Crystal  System  Method  Remark  (+2/+1) charge transition level above the VBM of amorphous Si₃N₄ [eV]  (+1/0) charge transition level above the VBM of amorphous Si₃N₄ [eV]  (0/-1) charge transition level above the VBM of amorphous Si₃N₄ [eV]  (-1/-2) charge transition level above the VBM of amorphous Si₃N₄ [eV]
P-for-Si substitution at an undercoordinated Si site (three Si–N back bonds, one dangling bond) near the interface in SiO₂-capped Si₃N₄  a-Si₃N₄ side of interface 1, d = 6.8 Å  HISS  one site in one model; a metastable level in HSE06; the same calculation in HSE06 missed its lab check  2.53  1.69  4.23  3.63